DFT results

Within PET-OMat-S+D3(BJ) (machine-learned potential), a neutral nitrogen-site vacancy (site 2 of 8) in ordered Si0.5Ge2.5N4 (space group Cc) (28-atom cell, μi = μi(pure element)) is found to have a formation energy of 3.53 eV. Within PBE, a neutral O interstitial in NaCrO2 (space group C2/m) (32-atom cell, from the pure elements) (remark: doubtful: it includes the strain energy of another functional's geometry) is found to have a formation energy of 2.59 eV. A neutral phosphorus-site vacancy in InBPSb (space group R3m) (28-atom cell, μi = μi(pure element)) was studied in PW91 (remark: doubtful: it includes the strain energy of another functional's geometry), where its formation energy equals 1.39 eV. A neutral sulfur-site vacancy (site 4 of 4) in NbMo3S8 (space group Pmm2) (24-atom cell, μi = μi(pure element)) was studied in PET-OMat-S (machine-learned potential) (remark: doubtful: it includes the strain energy of another functional's geometry), where its formation energy equals 2.81 eV. Within PBE, neutral arsenic on the aluminum site in ordered AlP0.5As0.5 (space group P-4m2) (32-atom cell, μi = μi(pure element)) is found to have a formation energy of 2.40 eV. Within PET-MAD-S 1.6 (machine-learned potential), a neutral tellurium-site vacancy (site 3 of 5) in As2Sb2SeTe5 (space group Cm) (30-atom cell, μi = μi(pure element)) is found to have a formation energy of 1.42 eV. Neutral molybdenum on the tungsten site in ordered W0.5Mo0.5Se2 (space group P-6m2) (in-plane strain: +3% biaxial, plane: (0001), cell size: 24 atoms, μi = μi(pure element)) was studied in PET-OMat-S+D3(BJ) (machine-learned potential), where its formation energy equals -0.38 eV. Within PET-MAD-S 1.6 (machine-learned potential), a neutral silicon-site vacancy (next to 2 Si and 2 Sn) in ordered Sn0.25Si0.75 (space group Cmcm) (32-atom cell, Si-rich growth conditions) is found to have a formation energy of 2.36 eV. Within PBE, a neutral oxygen-site vacancy (next to 2 Ir and 1 Ti) in TiIrO4 (space group Cmmm) (24-atom cell, μi = μi(pure element)) is found to have a formation energy of 3.44 eV. Within PET-MAD-S 1.6 (machine-learned potential), a neutral silicon-site vacancy in AlB2-type yttrium disilicide (24-atom cell, Y-rich growth conditions) is found to have a formation energy of -1.39 eV. Within PBE+D3(BJ), neutral gallium on the phosphorus site (site 1 of 3) in Ga5AlP3As3 (space group Pmm2) (24-atom cell, μi = μi(pure element)) (remark: doubtful: it includes the strain energy of another functional's geometry) is found to have a formation energy of 2.42 eV. Within PBE, a neutral Al-on-Sb antisite in InAlSbBi (space group R3m) (28-atom cell, from the pure elements) is found to have a formation energy of 1.81 eV. A neutral Ge vacancy (site 5 of 5) in SnGe4 (space group Cm) (30-atom cell, Ge-rich) was studied in PBEsol, where its formation energy equals 2.08 eV. A neutral oxygen interstitial in elemental ruthenium (Ru) (36-atom cell, μi = μi(pure element)) was studied in SevenNet-l3i5 (machine-learned potential), where its formation energy equals 3.43 eV. Within r²SCAN, a neutral La vacancy in La2Al2I (space group P63/mmc) (40-atom cell, from the pure elements) is found to have a formation energy of 2.81 eV. Neutral lithium on the tantalum site in LiNbO3-type lithium metatantalate (40-atom cell, μi = μi(pure element)) was studied in PET-OMat-S+D3(BJ) (machine-learned potential), where its formation energy equals 12.47 eV. Neutral sodium on the lithium site in Na4Li2MnCl8 (space group I4/mmm) (30-atom cell, μi = μi(pure element)) was studied in SevenNet-0 (machine-learned potential), where its formation energy equals -0.23 eV. Within PBEsol, a neutral Sb interstitial in In5P4Sb (space group I-4) (30-atom cell, from the pure elements) is found to have a formation energy of 3.18 eV. Within PBEsol, a neutral hydrogen interstitial in ordered Si0.5Ge0.5 (space group P2_1) (32-atom cell, Ge-rich growth conditions) (remark: doubtful: it includes the strain energy of another functional's geometry) is found to have a formation energy of 1.37 eV. Within PBEsol, neutral niobium on the lithium site in ilmenite-type lithium metaniobate (space group R-3) (40-atom cell, μi = μi(pure element)) is found to have a formation energy of 2.54 eV. A neutral tin-site vacancy (site 1 of 3) in ordered Sn0.375Ge0.625 (space group R3m) (32-atom cell, Ge-rich growth conditions) was studied in PET-MAD-S 1.6 (machine-learned potential), where its formation energy equals 2.87 eV. Neutral iron on the bismuth site in BiFeO2S (space group P4mm) (30-atom cell, μi = μi(pure element)) was studied in LDA (remark: doubtful: it includes the strain energy of another functional's geometry), where its formation energy equals 1.44 eV. Within PBE+D3, a neutral gallium-site vacancy (next to 4 As) in ordered GaP0.25As0.75 (space group Amm2) (32-atom cell, μi = μi(pure element)) (remark: doubtful: it includes the strain energy of another functional's geometry) is found to have a formation energy of 2.65 eV. A neutral native barium interstitial in dibarium titanate (Ba2TiO4) (space group I4/mmm) (35-atom cell, μi = μi(pure element)) was studied in AM05 (remark: doubtful: it includes the strain energy of another functional's geometry), where its formation energy equals 4.81 eV. A neutral chlorine-site vacancy in cubic antiperovskite Na3OCl (40-atom cell, μi = μi(pure element)) was studied in RPBE+D3 (remark: doubtful: it includes the strain energy of another functional's geometry), where its formation energy equals 5.20 eV. Within r2SCAN+D3(BJ)-ATM, a neutral hafnium-site vacancy in HfZr2TiSi4 (space group Pm) (32-atom cell, μi = μi(pure element)) is found to have a formation energy of 3.90 eV. Within LDA, neutral gallium on the sulfur site in ordered GaSe0.75S0.25 (space group P3m1) (in-plane strain: -2.4% biaxial, plane: (0001), cell size: 32 atoms, μi = μi(pure element)) (remark: doubtful: it includes the strain energy of another functional's geometry) is found to have a formation energy of 3.25 eV. A neutral native boron interstitial in boron nitride (BN) (space group P-6m2) (36-atom supercell at -3% equibiaxial strain parallel to (0001), B-rich growth conditions) was studied in PET-OMat-S (machine-learned potential) (remark: doubtful: it includes the strain energy of another functional's geometry), where its formation energy equals 5.97 eV. Within PBE+D3, a neutral lithium interstitial in ordered Mg0.5Zn0.5O (space group R-3m) (28-atom cell, μi = μi(pure element)) (remark: doubtful: it includes the strain energy of another functional's geometry) is found to have a formation energy of 2.05 eV. Within rev-vdW-DF2, neutral aluminum on the gallium site (site 3 of 3) in ordered Ga0.6Al0.4N (space group Cm) (30-atom cell, μi = μi(pure element)) (remark: doubtful: it includes the strain energy of another functional's geometry) is found to have a formation energy of -2.11 eV. Within PBEsol, neutral indium on the gallium site (site 3 of 3) in ordered In0.5Ga1.5S3 (space group R3) (30-atom cell, μi = μi(pure element)) (remark: doubtful: it includes the strain energy of another functional's geometry) is found to have a formation energy of -0.02 eV. A neutral zirconium-site vacancy in Hf2ZrC3 (space group P-3m1) (24-atom cell, μi = μi(pure element)) was studied in r²SCAN, where its formation energy equals 9.70 eV.